Simulation summary

According to hybrid DFT (HSE06), a defect pair of B on the Ga site and Mn on the Ga site in gallium mononitride (charge +2, spin 1, about Cs symmetry, nucleus: Ga with 4 N at 1.92 to 2.00 Å, 3.16 Å from the atom with the most spin, mean of 2 alike) (remark: the isotropic part lacks core polarization) has a smallest-magnitude principal value of the ⁶⁹Ga hyperfine tensor of 31.1 MHz, a middle principal value of A(⁶⁹Ga) by magnitude of 31.5 MHz and a ⁶⁹Ga A-tensor eigenvalue of largest magnitude of 37.3 MHz.